Calculated properties

- CdCl2(0001) on Bi2O2Te(101): r²SCAN+rVV10 interfacial dipole 0.01 eV
- ZrSi2(010) on ZnGeAs2(100): r²SCAN+rVV10 interfacial dipole -0.44 eV
- R3m BaTiO3(11-20) on Cm AlGa3N4(010) [wurtzite (11-20)]: r²SCAN+rVV10 interfacial dipole -1.19 eV
- HfSeS/PdSe2 bilayer: r²SCAN+rVV10 interfacial dipole 0.035 eV
- Cu2HgGeS4(001) on BaMg2As2(0001): r²SCAN+rVV10 interfacial dipole 0.65 eV
- SnSb2Te4 on Bi2Te2S: r²SCAN+rVV10 (remark: unreliable, as it has next to no gap) interfacial dipole -0.082 eV
- HfSe3 on PbI2: r²SCAN+rVV10 interfacial dipole 0.004 eV
- ZrW2(111) on PdF4(100): r²SCAN+rVV10 interfacial dipole -7.59 eV
- Immm Ti3B4(001) on Fm-3m HfO2(111): r²SCAN+rVV10 interfacial dipole 0.62 eV
- ZrSi2(010) on SiGe(110): r²SCAN+rVV10 interfacial dipole -0.35 eV
- ZnSnP2(101) on CuInS2(101), fit 2: r²SCAN+rVV10 interfacial dipole -0.28 eV
- ScPd3(110) on MgAl2O4(110): r²SCAN+rVV10 interfacial dipole 0.51 eV
- BaSrTi2O6(110) [perovskite (100)] on Rb2Se3(010): r²SCAN+rVV10 interfacial dipole 1.96 eV
- R3m BaTiO3(11-20) on I4mm BaSrTi2O6(100) [perovskite (110)]: r²SCAN+rVV10 interfacial dipole -0.05 eV
- Nb4O5(201) on WSe2(0001): r²SCAN+rVV10 interfacial dipole -0.26 eV
- R-3c Ti2O3(0001) on P-3m1 SnSe2(0001): r²SCAN+rVV10 interfacial dipole -1.44 eV